Simulation summary

According to r²SCAN, the orthorhombic Cu<sub>2</sub>ZnSiTeS<sub>3</sub>(120) surface (Pmn2<sub>1</sub>) has a surface energy of 0.25 J/m2.
According to r²SCAN, tetragonal CsBaBi<sub>2</sub> (P4/mmm) has a density of 6.26 g/cm³, an energy above competing phases of 22 meV/atom, a cohesive energy of 2.61 eV/atom and a states at Fermi level of 0.46 per eV per atom.
According to r2SCAN+rVV10, orthorhombic Ba<sub>2</sub>GeSe (Cmcm) has a formation energy of -1.53 eV/atom.
According to r²SCAN, the triclinic K<sub>4</sub>ThO<sub>4</sub>(011) surface (P-1) has a surface energy of 0.23 J/m2.